Calculated properties

At the DFT-r2SCAN level, Li$_{3}$Cr$_{2}$Fe$_{2}$O$_{8}$ (lithium chromium iron oxide) in C2/m shows a max. atomic spin moment m$_{s}$ of 4.090 Bohr magnetons. At the DFT-r2SCAN level, Sr$_{3}$MnRuO$_{6}$ (strontium manganese ruthenium oxide) in R-3c shows a max. atomic spin moment m$_{s}$ of 4.350 Bohr magnetons. At the DFT-PBEsol level, Pd$_{2}$Ni$_{5}$ intermetallic in R-3m (spins antiparallel between neighbouring (11-20) planes) shows a max. atomic spin moment m$_{s}$ of 0.174 Bohr magnetons and a total energy minus that of the run with ferromagnetic starting moments of 64.18 meV per Ni atom. According to PBE+U, CuFeZr2F11 in C2/m has a max. atomic spin moment m$_{s}$ of 3.800 Bohr magnetons. According to PBE+U, Na$_{7}$Ni$_{5}$AgO$_{10}$ (sodium nickel silver oxide) in Cm has a max. atomic spin moment m$_{s}$ of 1.730 Bohr magnetons. At the DFT-r2SCAN level, KV6O15F in Amm2 shows a max. atomic spin moment m$_{s}$ of 0.030 Bohr magnetons. According to DFT-PBE, CoCu intermetallic in C2/m (ε_[100] = -1.6%, uniaxial) has a max. atomic spin moment m$_{s}$ of 1.592 Bohr magnetons, a strain-induced change in total energy of 0.525 meV per atom and a σ$_{uniaxial}$ (tensile > 0) of -1.175 GPa. According to DFT-PBE, MnP-type FeAs in Pnma (ε$_{biax}$ = +2.4% in the (010) plane, all other strains zero) has a max. atomic spin moment m$_{s}$ of 1.376 Bohr magnetons and an average of the two in-plane principal stresses (tension taken as positive) of 7.094 GPa. In experiments on unstrained FeAs (MnP type, Pnma), the ordered moment is 0.5 μB (for Fe, double-helical spin order). At the DFT-PBE level, InNiBr$_{3}$ (indium nickel bromide) in Pnma shows a max. atomic spin moment m$_{s}$ of 1.369 Bohr magnetons. At the rev-vdW-DF2 level, H$_{12}$CuSnN$_{2}$O$_{6}$ in P-1 ((100)-plane biaxial strain: +3%) shows a max. atomic spin moment m$_{s}$ of 0.571 Bohr magnetons, a strain-induced change in total energy of 2.645 meV per atom and an average of the two in-plane principal stresses (tension taken as positive) of 2.172 GPa. At the PBE+U level, LiV$_{3}$O$_{2}$F$_{6}$ in P2$_{1}$/c shows a max. atomic spin moment m$_{s}$ of 1.950 Bohr magnetons. At the DFT-r2SCAN level, Mn$_{11}$ZnO$_{16}$ (manganese zinc oxide) in C2 shows a max. atomic spin moment m$_{s}$ of 4.430 Bohr magnetons. At the DFT-PBEsol level, BaEuZr$_{2}$O$_{6}$ (barium europium zirconium oxide) in P4/mmm shows a max. atomic spin moment m$_{s}$ of 6.644 Bohr magnetons. At the DFT-PBE level, Mn$_{3}$Pt$_{2}$Si (manganese platinum silicide) in I-42d shows a max. atomic spin moment m$_{s}$ of 3.690 Bohr magnetons. According to HSE03, LiCdCoF6 in P-31c (spins ferromagnetic) has a max. atomic spin moment m$_{s}$ of 3.306 Bohr magnetons. At the DFT-PBE level, ZnCoTe$_{2}$ (zinc cobalt telluride) in Pmmm shows a max. atomic spin moment m$_{s}$ of 1.576 Bohr magnetons.